r²SCAN+rVV10 gives a Br atom (bonded to 3 Rh of the surface; one of 3 alike) of reacted SiBr4 (split into BrSi (on Rh) and 3 × Br (on Rh)) on bare Rh(111) (coverage 1.01 per nm²) (remark: other products may be lower) a shortest bond length Br-Rh (to the surface) of 2.54 Å, a longest bond length Br-Rh (to the surface) of 2.57 Å and a height above the adsorbate-free surface's top heavy atom of 2.1 Å.